Calculated properties

Compound, Symmetry, Case, Method, Remark, Result
prereaction complex for the ligand exchange RhCl(CO)2(g) + Zn(C2H5)2(g) → Rh(C2H5)(CO)2(g) + Zn(C2H5)Cl(g), -, calculated as a singlet, PW6B95-D3(BJ)//ωB97X-D3(BJ), not checked against measurements, enthalpy at 298 K relative to the separated reactants -82.8 kJ/mol
a-GaZnO (Ga:Zn = 1:1), -, metal with a share of the trapped electrons at interstitial H (charge -1; with two electrons trapped on metals), HSE06 on r2SCAN geometries, such values missed their lab check; a learned potential made the glass; some sites may ionize in a larger cell; most sites include a lasting rearrangement of the glass; most sites are probably less stable than at charge +1, size of the quadrupole coupling C_Q of ⁷¹Ga (highest of 6 sites where that is Ga) 40.2 MHz; scatter (1σ) of the size of the quadrupole coupling C_Q of ⁷¹Ga (over 6 sites where that is Ga) 7.2 MHz
isolated neutral Y–Nb atom pair, -, for the lowest-energy unrestricted determinant found, scalar-relativistic ωB97M-V, the basis may hold a barely bound electron too tightly; unlike r2SCAN's, net number of unpaired spins (0.35 Å apart) 2
a-In–Ga–Zn–O with cation ratio In:Ga:Zn = 1:2:1, -, "O atom (neighbours Ga at 1.90 Å (which has 4 O), Zn at 1.96 Å (4 O), Zn at 2.00 Å (4 O); 2.09 Å from the defect) at an O vacancy (charge +1; the missing O was bonded to 1 In and 2 Ga; nearest metals Ga at 1.7 Å, In at 1.8 Å, Ga at 2.8 Å, Zn at 3.3 Å and Ga at 3.4 Å)", LAK on r2SCAN geometries, a learned potential made the glass; this form is never the stable one in HSE06, net s spin on the atom (in its PAW sphere) 0.007 electrons; net p spin on the atom (in its PAW sphere) 0.051 electrons
gas-phase dissociative ionization e⁻ + ZnMe(hfac) → ZnMe⁺ + hfac + 2 e⁻, -, hfac: hexafluoroacetylacetonato, r2SCAN-D4//ωB97X-D3(BJ), not checked against measurements, thermochemical threshold energy at 0 K 11.85 eV
a-GaZnO (Ga:Zn = 1:5), -, "Ga atom (bonded to 4 O; 3.84 Å from the defect) at an O vacancy holding one H (charge +1; as H on metal; the missing O was bonded to 1 Ga and 2 Zn; nearest metals Ga at 1.9 Å, Zn at 2.0 Å, Zn at 2.6 Å, Zn at 2.8 Å and Zn at 2.9 Å)", HSE06 on r2SCAN geometries, such values missed their lab check; a learned potential made the glass; includes a lasting rearrangement of the glass, quadrupole coupling C_Q of ⁷¹Ga 10.5 MHz
CoCp2 adsorbed on α-quartz SiO2(0001) with 9.7 geminal silanols per nm², -, "undissociated, 0.70 molecules/nm²", r2SCAN+rVV10, -, net Bader charge on the adsorbate 0.04 e; vacuum level shift on adsorption -0.42 eV; magnitude of the adsorbate's Hirshfeld spin moment 0.97 μB
wurtzite gallium nitride, -, "B_Ga, chemical potentials referenced to the elemental phases", rev-vdW-DF2 with HSE06 band edges, not checked against measurements, formation energy with Fermi level in mid gap 0.14 eV; most stable charge with Fermi level in mid gap 0.00 e
Ta-Sn compound Ta3Sn, "Pm-3n, no. 223", r2SCAN-relaxed structure, DFT-HSE06, -, mean Fermi velocity 4.60 ×10⁵ m/s
gas-phase ligand exchange Ir(CH2CHCHCH2)Cp + AlH3 → IrH(CH2CHCHCH2) + AlH2Cp, -, -, ωB97X-D3(BJ), -, "transition-state entropy at 298 K and 1 bar (relative to the separated reactants, singlet path, step 1 of 2) -150.1 J/(mol K); zero-point contribution to the transition-state enthalpy (relative to the separated reactants, singlet path, step 1 of 2) 6.0 kJ/mol"
a free-standing (111) film of 6 cation layers cut from polar orthorhombic (Pca21) HfO2, -, "polar axis c, 1×2 cell, with 2 × (OH⁻ added on the positive face and H⁺ added on the negative face) per 90 Å² cell", r2SCAN+rVV10, not checked against measurements, spacing between cation layers 1 and 2 (counted from the polarization's positive face) 2.931 Å; spacing between cation layers 2 and 3 (counted from the polarization's positive face) 2.934 Å; spacing between cation layers 3 and 4 (counted from the polarization's positive face) 2.937 Å; spacing between cation layers 4 and 5 (counted from the polarization's positive face) 2.943 Å; spacing between cation layers 5 and 6 (counted from the polarization's positive face) 2.927 Å
bare Cu(111) surface, -, "reaction Hf(OtBu)4 → Hf(OtBu)3* + OtBu* (Hf(OtBu)4 = tetrakis(tert-butoxo)hafnium) at a full inhibitor layer of butanethiol (bound by BuSH → C4H9S* + ½ H2; 6.1 per nm²), surface cell area 1.48 nm²", r2SCAN+rVV10, "a surface atom is drawn up, over an unknown barrier; an inhibitor lifts off the surface, over an unknown barrier; an unconfirmed saddle; includes a rearrangement of the surface; the inhibitors move aside, over an unknown barrier", reacting Hf-O distance at the transition state 3.00 Å; reacting Hf-Cu distance at the transition state 2.70 Å; reacting O-Cu distance at the transition state 1.79 Å
"Ru(0001), with a quarter layer of O in hcp hollows (2×2)", -, "surface Ru atom (bonded to O and 9 Ru, and to O and Ru of the adsorbate; 1.0 Å below the adsorbate-free surface's top heavy atom; one of 2 alike) beside reacted RuO4 (split into O2Ru (on Ru) and 2 × O (on Ru)), coverage 0.99 per nm²", r2SCAN on r2SCAN+rVV10 geometries, other products may be lower, "Bader charge of Ru (ground state) 0.43 e; Bader charge of Ru (with the core hole, counting its charge) 0.10 e"
Ru(CO)5/Si2H6 thermal ALD process for RuSi on Ru/Si-terminated RuSi(110) (CsCl structure), -, "doses: 10 Pa for 2 s then 100 Pa for 10 s, with 5 s purges", a mean-field microkinetic model on rev-vdW-DF2 (worse than guessing on published processes), "this model missed its lab check; growth from the precursor alone may be false; the model has no sink for the precursor's carbon, so any that stays limits growth; unlimited, CVD-like growth from an endless supply of gas, off the film's composition", net Ru growth per cycle (300 °C) 22000 atoms/nm²; net Si growth per cycle (300 °C) 33000 atoms/nm²
AbA BcB CaC AbA BcB CaC AbA polytype of 7-layer WS2, -, "stacking notation starts at the bottom, capitals mark anions", r2SCAN+rVV10, not checked against measurements, mean electrostatic potential at layer 5's atoms minus layer 4's (from the bottom) -55.4 mV; electron transfer upward from layer 4 to layer 5 1.70 ×10¹² cm⁻²; mean electrostatic potential at layer 6's atoms minus layer 5's (from the bottom) -55.4 mV; electron transfer upward from layer 5 to layer 6 1.69 ×10¹² cm⁻²; mean electrostatic potential at layer 7's atoms minus layer 6's (from the bottom) -60.5 mV; electron transfer upward from layer 6 to layer 7 1.75 ×10¹² cm⁻²
thiospinel CuRh2S4, -, r2SCAN-relaxed structure, r2SCAN with spin–orbit coupling + Boltzmann transport with a constant mean free path, not checked against measurements, "transverse orbital magnetoresistance Δρ/ρ (averaged over three axes, with field times mean free path at 100 T nm) 2.2 %; transverse orbital magnetoresistance Δρ/ρ (averaged over three axes, with field times mean free path at 1000 T nm) 70 %; longitudinal orbital magnetoresistance Δρ/ρ (averaged over three axes, with field times mean free path at 100 T nm) 0.81 %; longitudinal orbital magnetoresistance Δρ/ρ (averaged over three axes, with field times mean free path at 1000 T nm) 18 %"
wurtzite Al0.75Sc0.25N co-doped with Zn (4.17% of cation sites) and Zr (4.17% of cation sites), -, "zero stress, one Al32Sc12Zr2Zn2N48 special quasirandom structure (SQS)", r2SCAN+rVV10, this method missed its lab check, electromechanical coupling kt² 17.5 %
TiF4(NH3) → TiF3(NH3) + F (gas phase), -, -, r2SCAN-D4//ωB97X-D3(BJ), not checked against measurements, bond dissociation energy at 0 K 5.92 eV
ordered Hf0.5Zr0.5O2, "Pc, no. 7", "O_i, ordered alloy, lowest-energy configuration for each charge state", DFT-r2SCAN, not checked against measurements, transition level above valence band (0/-2) 1.47 eV; pressure coefficient of the transition level's height above the valence band (0/-2) 2 meV/GPa; pressure coefficient of the transition level's depth below the conduction band (0/-2) 11 meV/GPa
the reaction Mo(N(CH3)2)* + H* → Mo* + HN(CH3)2* on Si-terminated hexagonal MoSi2(10-11), -, -, RPBE//rev-vdW-DF2, "the saddle is only one stage's, and another may be higher; DFT didn't follow the whole path", activation barrier from the separately adsorbed reactants 1.90 eV
wurtzite GaN with Ca on 16.7% of the cation sites and Si on 16.7% of the cation sites, -, "(0001) film at -2% biaxial strain, one quasi-random Ga32Ca8Si8N48 cell", DFT-r2SCAN, not checked against measurements, static permittivity perpendicular to c (at fixed strain) 10.10; static permittivity along c (at fixed strain) 12.26
"layered hexagonal (held flat) AlN with In on 8.33% of the cation sites, with the dopants filling adjacent basal planes in turn", -, "stress-free, Al44In4N48 cell", r2SCAN+rVV10, -, mean Bader charge of Al 2.52 e; mean Bader charge of In 1.68 e; mean Bader charge of N -2.45 e
Cl substituting for one Al atom in the top layer of Al/Rh-terminated RhAl(110), -, Cl does not stay on-site when relaxed, RPBE on rescaled rev-vdW-DF2 geometries, the same calculation in rev-vdW-DF2 missed its lab check on pure metals, "substitution energy (Cl taken from gaseous HCl minus ½ H2, Al returned to solid Al) 1.66 eV; segregation energy (from the like site 4.3 Å deep, negative if this site is favored) -4.74 eV"
Al(CH3)3-based thermal ALD of rhodium on Rh(111) from the acetylacetonate precursor Rh(C2H4)2(acac), -, "doses: 10 Pa for 2 s then 100 Pa for 10 s, with 5 s purges, acac: acetylacetonate", a mean-field microkinetic model on rev-vdW-DF2 (worse than guessing on published processes), "this model missed its lab check; the model has no sink for the precursor's carbon, so any that stays limits growth; saturation is unsure, as dense layers rebuild the surface; the cycles deposit an excess of the co-reactant's metal, with solid C favoured; the co-reactant alone keeps depositing its own metal", net Rh growth per cycle (400 °C) 0.011 atoms/nm²
gaseous Si(nPr)(OMe)3, -, name: trimethoxy(propyl)silane, binary-encounter-Bethe (BEB) theory on Hartree-Fock orbitals with an ωB97M-V threshold, not checked against measurements, peak total electron-impact ionization cross section 22.9 Å²; electron energy at the peak of the ionization cross section 82 eV
wurtzite ZnO with silicon substituted on 4.17% of cation sites and a compensating cation-vacancy concentration of 4.17% of cation sites, -, "single-domain, fully relaxed Zn44Si2O48 supercell, one special quasi-random structure", DFT-r2SCAN, not checked against measurements, elastic constant C11 184 GPa; elastic constant C12 107 GPa; elastic constant C13 94 GPa; elastic constant C33 197 GPa; elastic constant C44 36 GPa
Sc2Au2Sn, P4/mbm, r2SCAN structure, DFT-PBEsol, -, "product ρλ of resistivity and mean free path (constant mean free path, along a) 39.7 ×10⁻¹⁶ Ω m²; product ρλ of resistivity and mean free path (constant mean free path, along c) 8.81 ×10⁻¹⁶ Ω m²; product ρλ of resistivity and mean free path (constant mean free path, from the conductivity's mean over directions) 18.3 ×10⁻¹⁶ Ω m²"
low-density amorphous InGaZnO4 (5.24 g/cm³), -, "O atom (bonded to 1 In, 1 Ga and 1 Zn; 3.10 Å from the defect) at interstitial H (charge -1; as H on metal; nearest metals Ga at 1.6 Å, In at 2.0 Å, Ga at 2.9 Å, Ga at 3.1 Å and Ga at 3.1 Å)", LAK on r2SCAN geometries, such values missed their lab check; a learned potential made the glass; usually not the lowest form at this charge, quadrupole coupling C_Q of ¹⁷O 4.72 MHz
wurtzite AlN co-doped with Be (16.7% of cation sites) and Ge (16.7% of cation sites), -, "zero stress, one Al32Be8Ge8N48 special quasirandom structure (SQS)", DFT-HSE06, -, longitudinal sound speed along c at open circuit 10.31 km/s
gas-phase reaction Hhfac → CF3C(OH)CHCO + CF3, -, "Hhfac: hexafluoroacetylacetone (enol), hfac: hexafluoroacetylacetonate", rev-vdW-DF2//PBE0-D3(BJ), not checked against measurements, reaction enthalpy at 298 K 356.7 kJ/mol
surface reaction AlH3Cl_ads → AlH2Cl_ads + H_ads on single-crystal W(110), -, -, rev-vdW-DF2, this method missed its lab check, activation barrier from the adsorbed reactant 0.05 eV
"titanium-doped HfO2 in the polar Pca2_1 phase, Ti on 6.25% of cation sites", -, "biaxially strained (-2%) (001) film, single Hf30Ti2O64 SQS, coherent polarization reversal, O-crossing path through Pbcm (cation planes traversed)", DFT-r2SCAN, the same calculation in r2SCAN+rVV10 missed its lab check; real films switch at far lower fields, intrinsic coercive field from the path's steepest slope (forward) 19.8 MV/cm; intrinsic coercive field from the path's steepest slope (backward) 19.8 MV/cm